rev-vdW-DF2 gives Ru(CH₂C(CH)CH₂)(C₆H₆)(ads) → Ru(C₆H₆)(ads) + CH₂C(CH)CH₂(ads) on Ru(0001) (remark: this method puts whole depositions too far uphill) a ΔE_rxn (species adsorbed separately) of 0.04 eV.

r²SCAN+rVV10 predicts that the reaction HfCp(NMe2)3 → C11H22HfN3* + H* (by C-H scission; HfCp(NMe2)3 = (cyclopentadienyl)tris(dimethylamido)hafnium) at a full inhibitor layer of iodoethane (bound by EtI → C2H4* + I* + ½ H2; 2.7 per nm²), less one molecule per cell, on bare W(110) slab (surface cell area 1.48 nm²) (remark: not checked against measurements; the inhibitors move aside, over an unknown barrier; the reference layer relaxed to a lower form) has a ΔE_rxn (separated reactants → adsorbed products) of -2.02 eV.

RPBE//rev-vdW-DF2 gives the reaction CH3C(CH2)NH2* → CH2C(CH2)NH2* + H* on Ni-terminated δ-Ni2Si(100) (axes b < a < c) (remark: not checked against measurements) a ΔE_rxn (species adsorbed separately) of 0.33 eV.

rev-vdW-DF2//r²SCAN+rVV10 predicts that the reaction O-H* + Hf(NO3)4 → O-Hf(NO3)3* + HNO3 on amorphous SiO₂ with 4.1 OH/nm² (surface cell area 1.45 nm²) (remark: not checked against measurements; one patch of a glass that a learned potential made; the slab has a lower form) has a ΔE_rxn (separated reactants → adsorbed products) of -0.74 eV, an energy of the separated products relative to the separated reactants of -0.19 eV, a reaction energy including product desorption, relative to the separated reactants, with the surface annealed of -0.39 eV and a by-product desorption energy of 0.54 eV.

optB88-vdW//r²SCAN+rVV10 gives the reaction O-H* + Hf(NMe2)4 → O-Hf(NMe2)3* + HNMe2 (Hf(NMe2)4 = tetrakis(dimethylamido)hafnium) at a full inhibitor layer of trimethoxy(propyl)silane (bound by Si(nPr)(OMe)3 + H* → SiC5H13O2* + CH4O; 2.0 per nm²) on amorphous TiO2 with 4.1 OH per nm² (1.46 nm² cell) (remark: not checked against measurements; one patch of a glass that a learned potential made; other bonds change too) a ΔE_rxn (separated reactants → adsorbed products) of -2.05 eV and an energy of the separated products relative to the separated reactants of -1.16 eV.

optB88-vdW//rev-vdW-DF2 predicts that the reaction IrF6* + AlH3* → IrF5* + AlH3F* on Ir(111) (remark: this method puts whole depositions too far uphill; a bond is so stretched that an adsorbate may be little more than its pieces) has a ΔE_rxn (species adsorbed separately) of -3.00 eV.

r²SCAN+rVV10 gives the reaction AsH2* → AsH* + H* (decomposition of an adsorbed fragment; the group's H moves to a surface As atom that is three or more bonds from its site, and its As atom bonds to a surface As atom that is three or more bonds from its site) at two bonded surface atoms (Ga-AsH2 and As-H) on otherwise bare GaAs(110) (1.35 nm² supercell) (remark: not checked against measurements) an E_rxn of 1.65 eV and a reaction energy to the product, at the best site found of 0.87 eV.

r²SCAN+rVV10 predicts that the reaction Hf(NMe2)4 → HfC8H24N4(H2)* (in which the surface's O-H bond parts, with what it took from the surface in brackets; Hf(NMe2)4 = tetrakis(dimethylamido)hafnium) at a full inhibitor layer of trimethoxy(propyl)silane (bound by Si(nPr)(OMe)3 + H* → SiC5H13O2* + CH4O; 1.6 per nm²) on amorphous Ta₂O₅ with 4.7 OH/nm² (surface cell area 1.27 nm²) (remark: not checked against measurements; one patch of a glass that a learned potential made; the slab has a lower form) has a ΔE_rxn (separated reactants → adsorbed products) of -1.04 eV.

rev-vdW-DF2 gives the reaction Ti(C6H6)* → Ti(cyclo[CCHCHCHCHCH])* + H* on Si-terminated TiSi(210) (axes b < c < a) (remark: this method puts whole depositions too far uphill) a ΔE_rxn (species adsorbed separately) of -0.08 eV.

r²SCAN+rVV10 gives the reaction BH2* → BH* + H* (decomposition of an adsorbed fragment; the group's H moves to a surface Si atom that is three or more bonds from its site, and its B atom bonds to a surface Si atom that is two bonds from its site) at neighbouring atoms of two dimers in one row (Si-BH2 and Si-H) on otherwise clean Si(001)-2×1 (2.36 nm² cell) (remark: not checked against measurements; a state with two lone dangling bonds may have a lower, spin-polarized form; the reference surface isn't in its lowest form; the surface rearranged as it relaxed) an E_rxn of -0.75 eV.

r²SCAN+rVV10//rev-vdW-DF2 predicts that the reaction CH3CH* → CH3* + CH* on Rh(111) (remark: not checked against measurements; the slab's lower magnetic state isn't used) has a ΔE_rxn (species adsorbed separately) of -0.31 eV.

optB88-vdW//rev-vdW-DF2 gives the reaction AlHBr2* → AlBr2* + H* on Al/Sc-terminated Al3Sc(111) (remark: this method puts whole depositions too far uphill) a ΔE_rxn (species adsorbed separately) of -0.23 eV.

r²SCAN+rVV10//rev-vdW-DF2 predicts that the H-elimination step cyclo[C(CHC)CHCHCHCH]* → cyclo[C(CC)CHCHCHCH]* + H* on an Mo(110) slab (remark: not checked against measurements) has a ΔE_rxn (species adsorbed separately) of -0.27 eV.

rev-vdW-DF2 on r²SCAN+rVV10 geometries gives the reaction Si-H + H2O → Si-OH + H2 of one molecule with one Si-H bond in silicon-rich hydrogenated amorphous silicon nitride (SiN:H) with 13% H (modelled as Si52N56H16) (at one 1.48 Å bond picked as typical, with the attacked Si bonded to 1 H and 3 N, and the leaving H to 1 Si) (remark: the same calculation in r2SCAN+rVV10 missed its lab check on reaction energies; the glass is a bond-switching model) an energy change on reaction (starting from the free gas and the empty glass, by-product lost to the gas phase, negative if energetically favoured) of -1.10 eV.

rev-vdW-DF2 on r²SCAN+rVV10 geometries gives the reaction Si-O + HCl → Si-Cl + H-O of one molecule with one Si-O bond in OSG network (SiCOH) of composition Si₂₂C₂₂O₃₃H₆₆ with as many CH3 groups as silicon atoms (scission of a representative 1.63 Å bond, with 3 O and 1 C around the attacked silicon and 2 Si subtending 133° at the leaving oxygen) (remark: the same calculation in r2SCAN+rVV10 missed its lab check on reaction energies; the glass is a bond-switching model) an energy of the product minus that of the free molecule plus the empty glass of 0.31 eV.

HSE06-D3(BJ)//r²SCAN+rVV10 gives the reaction SiH2Cl* → SiH2* + Cl* (decomposition of an adsorbed fragment; the group's Cl moves to a surface Si atom that is three or more bonds from its site, and its Si atom bonds to a surface Si atom that is two bonds from its site) at the two atoms of one dimer (Si-SiH2Cl and Si-Cl) on otherwise clean Si(001)-2×1, with one P atom just under the site (2.36 nm² cell) (remark: not checked against measurements; a state with two lone dangling bonds may have a lower, spin-polarized form; its electronic state is in doubt) an E_rxn of -0.74 eV.

RPBE//rev-vdW-DF2 gives TaH* + H* → Ta* + H₂* on an Si-terminated TaSi₂(101̄2) slab (remark: this method puts whole depositions too far uphill; the surface itself rearranges) a ΔE_rxn (species adsorbed separately) of 0.56 eV.

RPBE//rev-vdW-DF2 predicts that the elementary step HCN* + * → CN* + H* on Mo₅Si₃(110) with Si termination (remark: not checked against measurements) has a ΔE_rxn (species adsorbed separately) of -0.36 eV.

r²SCAN+rVV10 predicts that the reaction O-H* + GaCl3 → O-GaCl2* + HCl on amorphous Al₂O₃ with 7.2 OH/nm² (surface cell area 1.11 nm²) (remark: not checked against measurements; one patch of a glass that a learned potential made; other bonds change too; the slab has a lower form) has a ΔE_rxn (separated reactants → adsorbed products) of -1.17 eV, an energy of the separated products relative to the separated reactants of -0.78 eV and a by-product desorption energy of 0.39 eV.

optB88-vdW//rev-vdW-DF2 predicts that CH₃NH_ads → CH₃N_ads + H_ads on silicon-terminated tetragonal MoSi₂(112) (remark: not checked against measurements) has a ΔE_rxn (species adsorbed separately) of -0.20 eV.

optB88-vdW//rev-vdW-DF2 gives CFO* → CF* + O* on Co(0001) (remark: not checked against measurements) a ΔE_rxn (species adsorbed separately) of -0.57 eV.

HSE06-D3(BJ)//r²SCAN+rVV10 with a CCSD(T) cluster correction predicts that the reaction N-SiH2(NEt2)* + H → N-SiH(NEt2)* + H2 (hydrogen abstraction by a radical; following N-H* + SiH2(NEt2)2 → N-SiH2(NEt2)* + HNEt2; the grafted Si is bonded to one NH of the surface) on β-Si₃N₄(0001) surface with 6.0 NH₂/nm² and 6.0 NH/nm² (cell area 1.50 nm²) (remark: not checked against measurements) has an energy of the separated products relative to the separated reactants of -0.55 eV, an energy of reaction with all products still adsorbed, relative to the isolated reactants of -0.62 eV and a gaseous product desorption energy of 0.07 eV.

rev-vdW-DF2 on r²SCAN+rVV10 geometries gives the reaction Y-O + H2O → Y-OH + H-O of one molecule with one Y-O bond in vitreous Y₂O₃ (minimum from a search over such bonds) (remark: the same calculation in r2SCAN+rVV10 missed its lab check on reaction energies; a learned potential made the glass; the search is unsure in glasses with a metal; the attacked bond doesn't fully break) an energy of the product minus that of the free molecule plus the empty glass of -1.32 eV.

r²SCAN+rVV10//rev-vdW-DF2 gives the reaction SiH2CH3* → CH3* + SiH2* on Ni/Si-terminated NiSi(111) (remark: not checked against measurements) a ΔE_rxn (species adsorbed separately) of -0.56 eV.

optB88-vdW//rev-vdW-DF2 predicts that the reaction AlH(CH₃)₂I* + TiI₃* → Ti(CH₃)I₃* + AlH(CH₃)I* on the Al-terminated Al₃Ti(110) surface (remark: this method puts whole depositions too far uphill; a bond is so stretched that an adsorbate may be little more than its pieces) has a ΔE_rxn (species adsorbed separately) of -0.10 eV.

rev-vdW-DF2 gives the reaction cyclo[CCCHCHCH]* → CCHCHCHC* on Al-terminated γ-TiAl(110) (remark: not checked against measurements) a ΔE_rxn (species adsorbed separately) of -0.48 eV.

ωB97M-V//r²SCAN+rVV10 predicts that the reaction [C4H9S]* + Hf(NMe2)4 → NMe2* + [C4H9S]Hf(NMe2)3 (Hf(NMe2)4 = tetrakis(dimethylamido)hafnium) at a full inhibitor layer of butanethiol (bound by BuSH + OH* → C4H9S* + H2O; 3.3 per nm²) on amorphous HfO₂ with 6.7 OH/nm² (surface cell area 1.19 nm²) (remark: not checked against measurements; one patch of a glass that a learned potential made) has a ΔE_rxn (separated reactants → adsorbed products) of -0.47 eV and an energy of the separated products relative to the separated reactants of 0.06 eV.

optB88-vdW//rev-vdW-DF2 predicts that H transfer to the surface, BH₂OC(CH₃)(CHC(CH₃)(O))* → BHOC(CH₃)(CHC(CH₃)(O))* + H*, on Ni(111) (remark: not checked against measurements) has a ΔE_rxn (species adsorbed separately) of -0.50 eV.

r²SCAN+rVV10//rev-vdW-DF2 predicts that the reaction Ru(tmm)(CO)2* → Ru(CO)2* + tmm* on Ru/Si-terminated CsCl-type RuSi(110) (tmm: trimethylenemethane) (remark: this method puts whole depositions too far uphill) has a ΔE_rxn (species adsorbed separately) of 0.14 eV.

r²SCAN+rVV10 predicts that the reaction Al-N + H2 → Al-H + H-N of one molecule with one Al-N bond in amorphous AlN (at one 2.04 Å bond picked for a low transition state, with the attacked Al bonded to 4 N, and the leaving N to 4 Al at angles of 87°, 114° and 116° to the bond) (remark: this method missed its lab check on reaction energies; a learned potential made the glass; the search is unsure in glasses with a metal) has an energy of the product minus that of the free molecule plus the empty glass of 0.20 eV.

r²SCAN+rVV10//rev-vdW-DF2 gives the reaction iPr-amd* → CH3CH(CH3)NCCH3* + CH3CH(CH3)N* on Si-terminated CoSi2(111) (iPr-amd: N,N'-diisopropylacetamidinate) (remark: not checked against measurements) a ΔE_rxn (species adsorbed separately) of -0.04 eV.

rev-vdW-DF2 predicts that the reaction CHCNC* → CHC* + CN* on Al/Ir-terminated IrAl(110) (remark: not checked against measurements) has a ΔE_rxn (species adsorbed separately) of -0.33 eV.